First-principles data

r2SCAN predicts that La on InP(110) has an interfacial energy per unit area (γ_int) of -3.66 J m⁻².
r2SCAN predicts that crystalline Al3Mo on amorphous ZrO2 with 4.5 O/nm² between them (remark: a learned potential made the glass; this method failed its lab check) has an effective work function of the metal on the dielectric of 3.578 eV.
r²SCAN with hybrid band edges predicts that amorphous P0.9Ta0.1O2.5 on InP (remark: a learned potential made the glass; this method failed its lab check) has an electron injection barrier of 4.157 eV and a hole injection barrier of 2.921 eV.
HSE06 with spin–orbit coupling predicts that the junction between Al₀.₉₃₇₅Ga₀.₀₆₂₅As₀.₅P₀.₅ and Al₀.₁₂₅Ga₀.₈₇₅As₀.₆₂₅P₀.₃₇₅ grown on GaAs(001) has a conduction band offset of Al₀.₁₂₅Ga₀.₈₇₅As₀.₆₂₅P₀.₃₇₅ with respect to Al₀.₉₃₇₅Ga₀.₀₆₂₅As₀.₅P₀.₅ of 0.345 eV, a valence band offset of Al₀.₉₃₇₅Ga₀.₀₆₂₅As₀.₅P₀.₅ with respect to Al₀.₁₂₅Ga₀.₈₇₅As₀.₆₂₅P₀.₃₇₅ of -0.529 eV, a calculated band gap Eg of Al₀.₉₃₇₅Ga₀.₀₆₂₅As₀.₅P₀.₅ of 1.918 eV and a calculated band gap Eg of Al₀.₁₂₅Ga₀.₈₇₅As₀.₆₂₅P₀.₃₇₅ of 1.734 eV.
r2SCAN gives the a-Al₂O₃–crystalline MoZrN₂ interface, interfacial oxygen 2 nm⁻² (remark: a learned potential made the glass) a workfunction of the detached gate metal of 4.543 eV and an unrelaxed interfacial separation energy per unit area of 3.279 J m⁻².
r²SCAN+rVV10 with HSE06 band edges predicts that InTaO₄(010)/ScAlN₂(010) [wurtzite (10-10)] has a valence band offset of InTaO₄ with respect to ScAlN₂ of -2.51 eV and a conduction band offset of InTaO₄ with respect to ScAlN₂ of -1.36 eV.
r²SCAN+rVV10 gives LaZn(110)/Ca₃WO₆(001) (remark: this method failed a lab check: work of separation) a work of separation (WoS) of 1.41 J m⁻².
r²SCAN with hybrid band edges gives amorphous Nb0.7Er0.3O2.2 on 4H-SiC (remark: a learned potential made the glass; this method failed a lab check: barrier for electrons; 4f levels left out) an electron injection barrier of -0.368 eV.
HSE06 with spin–orbit coupling predicts that InAs0.625P0.375/In0.6875Al0.3125As on AlP0.3125Sb0.6875(110) has a conduction band offset of In₀.₆₈₇₅Al₀.₃₁₂₅As with respect to InAs₀.₆₂₅P₀.₃₇₅ of 0.220 eV, a valence band offset of InAs₀.₆₂₅P₀.₃₇₅ with respect to In₀.₆₈₇₅Al₀.₃₁₂₅As of 0.055 eV, a calculated band gap Eg of InAs₀.₆₂₅P₀.₃₇₅ of 0.712 eV and a calculated band gap Eg of In₀.₆₈₇₅Al₀.₃₁₂₅As of 0.987 eV.
r²SCAN+rVV10 gives I-42d CuAlTe2(001) on F-43m GaSb(100), fit 2 (remark: not checked against measurements) a valence band offset of CuAlTe₂ with respect to GaSb of -0.09 eV and a conduction band offset of CuAlTe₂ with respect to GaSb of 1.18 eV.
r²SCAN+rVV10 gives CuZn(110)/olivine-structured BeAl₂O₄(100) an interface distance d_int of 1.84 angstrom.
r²SCAN+rVV10 gives LaRh₂(111)/MgB₉N(0001) a minimum atom–atom distance between film and substrate of 2.08 angstrom and an interface dipole potential step ΔV of -1.30 eV.
r²SCAN+rVV10 with HSE06 band edges gives the Rh₂P(110)/CaZrO₃(100) contact (remark: this method failed a lab check: a barrier's change between two metals on one substrate) an electron Schottky barrier of 2.36 eV and a hole Schottky barrier of 3.27 eV.
r²SCAN+rVV10 predicts that Pm-3m FeRh(100) on Imma Zn2SnO4(001) [spinel (100)] has a minimum atom–atom distance between film and substrate of 1.95 angstrom.
r2SCAN gives BeTe(110) contacted by Mo an interfacial energy per unit area (γ_int) of 1.68 J m⁻².
r²SCAN+rVV10 with HSE06 band edges predicts that BaTiF₆(112̄0)/Ge₂Sb₂Te₅(0001) has a valence band offset of BaTiF₆ with respect to Ge₂Sb₂Te₅ of -5.87 eV and a conduction band offset of BaTiF₆ with respect to Ge₂Sb₂Te₅ of 0.43 eV.